crystal; space group; system; method; theoretical energy band gap [eV]
Ti2MnFe; P4/mmm; (110) surface, 6.2 Å film; GGA-PBEsol; 0.00
VRu2Zn; Fm-3m; (110) surface, 6.3 Å film; r²SCAN; 0.00